DFT results

V_Si-mediated N_Si diffusion in cubic SiC (F-43m, #216) (3C, charge state +1, unpaired electrons: 2) was studied in HSE06 hybrid DFT (remark: In r2SCAN a form with the empty site further from the guest, or the host further rearranged, lies up to 0.4 eV below the lowest compact form; In r2SCAN the search met a form with two or more host atoms on other elements' sites, 6.0 eV under the path's top; The r2SCAN search in 128 sites also met a path whose top is at only about 4.5 eV), where its 3D migration barrier equals 5.62 eV and its maximum saddle-point energy of jumps in which the solute moves equals 5.42 eV.
Within PBE0, a vacancy–H defect pair (V_O–Hᵢ) in rutile SnO₂ (remark: the atom fills the vacancy) is found to have a binding energy for (V_O–Hᵢ)⁺¹ from V_O⁰ + Hᵢ⁺¹ (isolated defects minus complex) of 0.60 eV.
Within r2SCAN meta-GGA, Mg on Al's site next to Y on Al's site in alpha-Al2O3 (R-3c) is found to have a binding energy for (Mg_Al–Y_Al)⁺¹ from Mg_Al⁰ + Y_Al⁺¹ (isolated defects minus complex) of 0.29 eV, a binding energy for (Mg_Al–Y_Al)⁰ from Mg_Al⁰ + Y_Al⁰ (isolated defects minus complex) of 0.33 eV and a binding energy for (Mg_Al–Y_Al)⁻¹ from Mg_Al⁻¹ + Y_Al⁰ (isolated defects minus complex) of 0.01 eV.
Within r2SCAN with HSE06 band edges, Ge on P's site in MgGeP2 (I-42d) is found to have a (+1/0) level relative to the valence band maximum of 0.29 eV, a (+1/0) level's depth below the conduction band minimum of 1.82 eV, a (0/-1) level relative to the valence band maximum of 1.04 eV and a (0/-1) level's depth below the conduction band minimum of 1.07 eV.
Within r2SCAN meta-GGA, a random alloy of Sc0.75Mo0.25N (Fm-3m) is found to have an average Sc–N bond length of 2.22 angstrom and an average Mo–N bond length of 2.22 angstrom.
Within r2SCAN with HSE06 band edges, a H interstitial defect in tetragonal B₂AsP (P-4m2, #115) is found to have an emission bandwidth at 300 K for electron capture by a center of charge +1 of 0.41 eV.
Within HSE06 hybrid DFT, Al incorporated on the Si sublattice in petedunnite (CaZnSi₂O₆) is found to have a (0/-1) level relative to the valence band maximum of 1.13 eV and a (0/-1) level's depth below the conduction band minimum of 5.04 eV.
a (001)-oriented monoclinic Ba₃Se₄I₂ surface (C2/c, #15) (top layer a half-occupied layer of Se, then I, from the bulk band edges) was studied in r2SCAN+rVV10, where its conduction band minimum below the vacuum level equals 3.8 eV.